First-principles data

rev-vdW-DF2//r2SCAN+rVV10 predicts that the reaction O-H* + Si(nPr)Cl3 → O-Si(nPr)Cl2* + HCl (Si(nPr)Cl3 = trichloro(propyl)silane) on methylated amorphous SiO2 with 2.8 × 10¹⁴ Si-CH3/cm² and 1.4 × 10¹⁴ OH/cm² (SiOCH model) (in-plane cell area 1.45 nm²) (remark: not checked against measurements; one patch of a glass that a learned potential made; the slab may have a lower form) has a reaction energy from the separated reactants to the adsorbed products of -0.80 eV, an overall reaction energy, separated reactants to separated products of -0.53 eV and an energy cost of desorbing the volatile by-product of 0.28 eV.
HSE06 ΔSCF on r2SCAN geometries gives a Zn atom (with a share of the trapped electrons; neighbours O at 1.93, 1.97 and 2.09 Å; nearest metal Ga at 2.51 Å; 1.72 Å from the defect) at an O vacancy (charge 0; the missing O was bonded to 1 In, 1 Ga and 1 Zn; nearest metals Ga at 1.5 Å, Zn at 1.7 Å, In at 2.3 Å, Zn at 3.0 Å and Zn at 3.2 Å) in amorphous InGaZnO4 of low density (5.24 g/cm³) (remark: not checked against measurements; a learned potential made the glass; the structure isn't a minimum in HSE06) an EB(Zn 2p) − ⟨EB(Zn 2p, defect-free film)⟩ of -0.44 eV.
binary-encounter-Bethe (BEB) theory on Hartree-Fock orbitals with an ωB97M-V threshold predicts that gaseous Ru(O2CH)2 (name: bis(formato)ruthenium) (remark: not checked against measurements; Hartree-Fock's electronic state may differ from DFT's) has a total electron-impact ionization cross section at the peak of 13.2 Å² and a position of the maximum in the electron ionisation cross-section of 96 eV.
RPBE on r2SCAN geometries predicts that an W atom inserted into amorphous Ru70Ta30 (relaxed from the largest voids, site-averaged) (remark: not checked against measurements; a learned potential made the glass; some hops end in hardly any well) has a solution energy at the transition state of the lowest-barrier hop (bulk W reference) of 2.14 eV.
DFT (r2SCAN) predicts that a vacant P site in zincblende indium phosphide (space group F-43m) (charge state +3) (remark: such values missed their lab check, which had only other elements; one k-point can split like atoms by about 0.3 eV) has an In 3d binding-energy shift from the defect-free crystal in the initial-state approximation (average of 4 atoms 3.1 Å from the defect center) of 1.30 eV and a P 2p binding-energy shift from the defect-free crystal in the initial-state approximation (average of 12 atoms 4.2 Å from the defect center) of 0.83 eV.
transition-state theory on r2SCAN+rVV10 gives the reaction [C2H3O2]* + Ru(C6H6)(chd) → [C2H3O2]Ru(C6H6)* + chd (Ru(C6H6)(chd) = (benzene)(1,3-cyclohexadiene)ruthenium) at a full inhibitor layer of acetic acid (bound by AcOH → C2H3O2* + ½ H2; 5.6 per nm²), less one molecule per cell, on TiN (100), bare (supercell area 1.78 nm², p_gas = 10 Pa) (remark: not checked against measurements; from a constrained structure, not a true saddle; its electronic state is in doubt; with estimated vibrations) a log10 of the prefactor of the reaction from the adsorbed state in s⁻¹ at 250 °C of 13.0 and a base-10 logarithm of the unimolecular rate constant from the adsorbed state in s⁻¹ at 250 °C of -28.2.
DFT (r2SCAN) gives a Ga dangling bond (backed by two As and one O) near the interface of Al2O3 on Ga-terminated GaAs(001) (0.8 Å into the GaAs from interface 1, the upper cation-terminated (001) face of GaAs against Al2O3, total charge +1, reaction: Ga-H + H in a bond of the channel → bare Ga + H2) (remark: one path at one site in one model; the bonds that change differ from those named; not checked against measurements) an E_saddle w.r.t. isolated dangling bond (q = 0) + H2(g) + hole at the GaAs VB edge of 0.50 eV and an EFS relative to isolated DB⁰ + H2(g) + h⁺ at the GaAs VBM of -0.53 eV.
r2SCAN+rVV10 predicts that w-Al0.667Mg0.167Ti0.167N with a 180° domain wall on (10-10) (zigzag IDB* wall, 1 random configuration, cell size 216 sites) has a single-domain lattice constant a of 3.189 Å and a monodomain lattice parameter c of 4.987 Å.
r2SCAN+rVV10 predicts that the reaction Be (adatom) + Al (top layer) → Be (top layer) + Al (adatom) (an adatom's exchange into the top layer) on clean (110)-oriented AlAs surface (in-plane supercell area 1.36 nm²) (remark: not checked against measurements) has a reaction energy (ΔE_rxn) of -0.10 eV.
PBEsol + Landauer transport gives the Co-decorated (10-12)[1-210] symmetric tilt grain boundary in hcp Ru (substitutional at Ru site, 5.84 solute atoms/nm²) (remark: the same calculation in r2SCAN missed its lab check on pure metals' clean boundaries; what a magnetic solute adds depends strongly on the functional; the functionals differ on the solute's moment; may not be converged) an additional specific resistance due to the solute of -0.065 fΩ m², a resistance-area product of 0.479 fΩ m², a mean reflection coefficient for electrons of 45.3 % and a Landauer conductance per unit cross-sectional area of 0.9472 ×10¹⁵ S/m².
optB88-vdW//rev-vdW-DF2 gives cyclo[CH2CH2CH2CHCH] adsorbed on Si-terminated IrSi(011) (axes b < a < c) (remark: the same calculation in rev-vdW-DF2 missed its lab check) a binding energy to the surface (negative if bound) of -1.25 eV and a formation energy relative to CH4(g) and H2(g) of 3.55 eV.
PBE0-D3(BJ)//ωB97X-D3(BJ) gives the gas-phase dissociative electron attachment e⁻ + AlMe3(SMe2) → AlMe3⁻ + Me2S (remark: not checked against measurements) a reaction threshold energy from thermochemistry at 0 K of 0.77 eV.
rev-vdW-DF2 predicts that substitutional Ge at the Si site 0.3 Å below the Ni/Si-terminated NiSi(111) surface (crystal axes b, a, c in order of increasing length) has a Ge height above the topmost atoms of the clean surface of -0.11 Å, a shift of Ge from its lattice site of 0.17 Å, a d_min(Ge–Ni) of 2.33 Å, a d_min(Ge–Si) of 2.60 Å, a q_Bader(Ge) of 0.14 e and a maximum atomic displacement d_max in the host of 0.06 Å.
rev-vdW-DF2 gives Cl transfer from adsorbed SiCl3 to the Si/Ti-terminated C54-TiSi2(131) surface (unit cell with a < b < c) to give SiCl2* and Cl* a Si–Cl distance in the transition state, breaking bond of 2.76 Å, a magnitude of the TS imaginary frequency with the slab atoms held fixed of 111 cm⁻¹, a q_ads(TS), net Bader charge of -0.90 e and a ΔZPE‡ (forward) of -0.01 eV.
scalar-relativistic r2SCAN predicts that an isolated Ca⁰–In⁰ atom pair (lowest-lying state found, central collision (b = 0), energy in the centre-of-mass frame) (remark: not checked against measurements) has a distance of closest approach r0 at E = 1 eV of 2.260 Å, a distance of closest approach r0 at E = 3 eV of 2.054 Å, a distance of closest approach r0 at E = 10 eV of 1.742 Å, a distance of closest approach r0 at E = 30 eV of 1.434 Å, a distance of closest approach r0 at E = 100 eV of 1.106 Å and a distance of closest approach r0 at E = 300 eV of 0.835 Å.
ωB97M-V//r2SCAN+rVV10 predicts that the reaction N-[C3H7Cl2Si]* + Hf(NMe2)4 → N-Hf(NMe2)3* + [C3H7Cl2Si]NMe2 (Hf(NMe2)4 = tetrakis(dimethylamido)hafnium) at a full inhibitor layer of trichloro(propyl)silane (bound by Si(nPr)Cl3 + H* → SiC3H7Cl2* + HCl; 2.6 per nm²), less one molecule per cell, on NH2/NH-terminated amorphous Si3N4 (4.3 NH2/nm², 4.3 NH/nm²) (in-plane cell area 1.16 nm²) (remark: not checked against measurements; its edge-sharing tetrahedra may be unusually reactive; one patch of a glass that a learned potential made; the slab has a lower form) has a reaction energy from the separated reactants to the adsorbed products of -0.66 eV.
DFT (r2SCAN) gives H migration by the interstitial mechanism in TaC (space group Fm-3m) (remark: not checked against measurements) a 3D migration energy barrier Em without zero-point correction of 0.45 eV and a ZPE-corrected migration barrier for 3D diffusion of 0.32 eV.
DFT (r2SCAN) predicts that an O atom (bonded to 1 In and 2 Ga at 1.83 to 2.16 Å) in non-crystalline In–Ga–Zn oxide with [In]:[Ga]:[Zn] = 2:2:1 (non-defective cell, melt-quench realization 8) (remark: such values missed their lab check; a learned potential made the glass) has a C_Q(¹⁷O) of 5.38 MHz and a ηQ of 0.56.
r2SCAN + Landauer transport predicts that Cu substituting for Ru at the Σ3 (111)[1-10] symmetric tilt grain boundary in CsCl-type RuAl (areal solute density 1.62 atoms/nm²) (remark: this method missed its lab check on pure metals' clean boundaries; the solute hardly binds there; the solute's site lies off the boundary plane; the functionals differ widely on the added resistance; may not be converged) has an additional specific resistance due to the solute of 0.25 fΩ m², a resistance-area product of 1.75 fΩ m², a mean reflection coefficient for electrons of 70.9 % and a Landauer conductance per unit cross-sectional area of 0.4042 ×10¹⁵ S/m².
harmonic transition-state theory on optB88-vdW//rev-vdW-DF2 gives the elementary step HCO* + * → CH* + O* on Mo(111) (remark: the same calculation in rev-vdW-DF2 missed its lab check on barriers) a log10 of the forward rate coefficient in s⁻¹ at 200 °C of 8.5, a log10 of the forward rate coefficient in s⁻¹ at 300 °C of 9.3, a log10 of the forward rate coefficient in s⁻¹ at 400 °C of 9.9 and a common logarithm of the rate constant of the back reaction in s⁻¹ per site, at 300 °C and unit coverages of -3.8.
rev-vdW-DF2//r2SCAN+rVV10 gives a full inhibitor layer of (dimethylamino)trimethylsilane (bound by SiMe3(NMe2) → SiC5H14N* + ½ H2) on clean Co(0001) (1.47 nm² supercell, coverage of 2.0 molecules/nm²) (remark: r2SCAN+rVV10 missed its lab check on layers' densities and losses) an average reaction energy per molecule of -0.48 eV and a reaction energy of putting back the most weakly held molecule of -0.38 eV.
CCSD(T)//PBE0-D3(BJ) predicts that the gas-phase reaction [AgEt]2 → 2 AgEt (remark: not checked against measurements) has a ΔH_diss(298 K) of 73.2 kJ/mol.
a mean-field microkinetic model on rev-vdW-DF2 (worse than guessing on published processes) predicts that thermal ALD of Al3Sc on Al/Sc-terminated Al3Sc(111) from ScCp3, then AlH3(N(CH3)3) (doses: 10 Pa for 2 s then 100 Pa for 10 s, with 5 s purges) (remark: this model missed its lab check; the precursor already loosens a ligand as it lands; the model has no sink for the precursor's carbon, so any that stays limits growth; saturation is unsure, as dense layers rebuild the surface; the cycles deposit an excess of the co-reactant's metal, with solid Al4C3 favoured; the co-reactant alone keeps depositing its own metal) has a net growth per cycle (GPC) of Al at 200 °C of 9.1e+06 atoms/nm² and a net growth per cycle (GPC) of Sc at 200 °C of 0.00 atoms/nm².
DFT (r2SCAN) gives wurtzite AlN alloyed with Sc at 4.17% of the cation sites (0 GPa, Al46Sc2N48 quasirandom supercell, single configuration) (remark: the same calculation in r2SCAN+rVV10 missed its lab check) a thickness-mode electromechanical coupling coefficient kt² of 7.4 %.
DFT (r2SCAN) gives an O atom (bonded to 2 Ga and 1 Zn; 2.74 Å from the defect) at interstitial H (charge +1; as a hydroxyl; nearest metals Zn at 2.4 Å, Zn at 2.5 Å, Zn at 2.5 Å, Zn at 2.6 Å and Zn at 2.6 Å) in amorphous oxide of Ga and Zn in the atomic ratio 1:5 (remark: not checked against measurements; a learned potential made the glass; without the cell's charged background, about 0.2 eV higher per unit of positive charge; with the core hole its sign may differ) a ΔEB(O 1s, initial state) with respect to the pristine-film O average of 0.31 eV and an initial-state contribution to the O 1s binding energy shift, referenced to the same atom with no defect present of 0.12 eV.
LC-ωPBE-D3(BJ)/SMD//B3LYP-D4 gives the aqueous cleavage of the Si-H bond of Si(AsH2)(SiH3)(OH)-H (a cluster model of silicon with arsenic) by F⁻ (3 additional explicit water molecules, 1 M etchant, associative pathway, not the lowest path found) (remark: this method missed its lab check) an activation free energy at 25 °C (largest rise from the reactants or any earlier minimum) of 98.0 kJ/mol.
r2SCAN+rVV10 predicts that a rearranged form of bare monoclinic HfO2(001), after adsorbing 8.5 HCl per nm² (1.05 nm² cell) (remark: a rebuilt layer, which a real surface needn't reach; from a provisional projection) has an average O-Hf back-bond ICOHP before surface modification (bonds that stay intact, surface O that receives 1 added H) of -7.23 eV and a back-bond strength as mean ICOHP after modification, intact O–Hf bonds of surface O bonded to 1 added H of -5.23 eV.
r2SCAN-D4/SMD//B3LYP-D4 with 12 explicit outer waters predicts that the aqueous equilibrium [NiCl3(H2O)3]⁻ ⇌ [NiCl3(OH)(H2O)2]²⁻ + H⁺ (remark: the same calculation in ωB97M-V/SMD missed its lab check; the method's mean absolute error on like measurements is 2.6 log units; a species may have a lower form) has an acid dissociation exponent at 25 °C of 9.9.
PBE0-D3(BJ)//ωB97X-D3(BJ) predicts that the gas-phase dissociation RhCp(CO)(N2) → RhCp(CO) + N2 (remark: not checked against measurements; a ground state's spin is unsure) has a 0 K bond dissociation energy of 1.16 eV.
optB86b-vdW on r2SCAN geometries predicts that W diffusion via vacancies in MoN (molybdenum mononitride) (space group Pnma) (on the Mo site, paired with a V_Mo, axes b < c < a) (remark: the same calculation in r2SCAN missed its lab check; the perfect host can distort, which makes this less sure) has an activation energy of diffusion at a fixed vacancy concentration of 2.82 eV.
HSE06 on r2SCAN geometries gives an O atom (bonded to 1 In and 2 Zn; 3.48 Å from the defect) at an O vacancy (charge 0; the missing O was bonded to 3 In; nearest metals In at 1.6 Å, In at 2.0 Å, In at 2.2 Å, Ga at 3.0 Å and Zn at 3.2 Å) in non-crystalline In–Ga–Zn oxide with [In]:[Ga]:[Zn] = 4:2:3 (remark: such values missed their lab check; a learned potential made the glass) a C_Q(¹⁷O) of 4.73 MHz.
ωB97X-D3(BJ) gives gaseous PbO2⁺ (doublet, rearranged, cation of: lead dioxide) a stockholder (Hirshfeld) charge on Pb of 1.14 e, a partial charge per O atom (Hirshfeld) of -0.07 e, a Hirshfeld spin population ρ_spin(Pb) of -0.04 and an integrated spin density on each O atom (Hirshfeld partitioning) of 0.52.